Calculated properties

| Formula | Space group | System | Functional | Remark | Result |
|---|---|---|---|---|---|
| Mo3Al | Pm-3n | point defect Ru_Al | r²SCAN | - | relaxation volume (216-site supercell) 1.2 Å³; distance from the defect atom to the nearest Mo atom 2.76 Å; Bader charge of the Ru defect atom -0.90 e |
| H-passivated Si(001)-2×1, except at the reaction site, with a single subsurface Sb atom just below that site | - | reaction Si2H6(g) → SiH3* + SiH3* (dissociative adsorption) at the two atoms of one dimer (bare Si and bare Si), in-plane supercell area 2.36 nm² | transition-state theory on rev-vdW-DF2//r2SCAN+rVV10 | r2SCAN+rVV10 missed its lab check on barriers; a lower path may exist | log10 of the rate of crossing the barrier in s⁻¹ (from the gas at 1 Torr, per free site, 400 °C) -5.1; log10 of the rate of crossing the barrier in s⁻¹ (from the gas at 1 Torr, per free site, 600 °C) -3.4; log10 of the rate of crossing the barrier in s⁻¹ (from the gas at 1 Torr, per free site, 800 °C) -2.3; log10 of the rate of crossing the barrier in s⁻¹ (from the gas at 1 Torr, per free site, 1000 °C) -1.6; log10 of the rate constant of crossing the barrier in s⁻¹ (from the adsorbed state, 400 °C) 2.5; log10 of the rate constant of crossing the barrier in s⁻¹ (from the adsorbed state, 600 °C) 4.7 |
| bare Ru(0001) | - | reaction MoO2Cl2 → MoO2Cl* + Cl* at a full inhibitor layer of (dimethylamino)trimethylsilane (bound by SiMe3(NMe2) → SiC5H14N* + ½ H2; 1.9 per nm²), 1.57 nm² cell | r2SCAN+rVV10 | the inhibitors move aside, over an unknown barrier | Bader charge of the reacting Mo atom at the transition state 1.87 e; Bader charge of the reacting Cl atom at the transition state -0.55 e |
| amorphous 2:2:1 indium-gallium-zinc oxide | - | Ga atom (bonded to 5 O at 1.89 to 2.00 Å), quenched, defect-free, sample ID 2 | r2SCAN with semicore states | such values missed their lab check; a learned potential made the glass | quadrupole coupling C_Q of ⁷¹Ga 9.0 MHz |